Computed values

compound, case, method, remark, thermochemical threshold E_th(0 K) [eV]
gas-phase electron-impact dissociative ionization e + MoCl(CO)2 → Mo(CO)2⁺ + Cl + 2e, -, B2GP-PLYP-D3(BJ)//ωB97X-D3(BJ), not checked against measurements; a ground state's spin is unsure, 11.29
loss of H⁻ from RhH2Cl on gas-phase electron attachment to leave neutral RhHCl, -, CCSD(T)//ωB97X-D3(BJ), "not checked against measurements; a species has a lower, rearranged form", 2.09
the gas-phase dissociative electron attachment e⁻ + ZrOF → ZrO⁻ + F, -, B2GP-PLYP-D3(BJ)//ωB97X-D3(BJ), not checked against measurements, 5.23
process CHF2OCH3(g) + e⁻ → CHF2OCH2(g) + H⁺(g) + 2e⁻, parent molecule: difluoromethyl methyl ether, r²SCAN-D4//ωB97X-D3(BJ), -, 17.63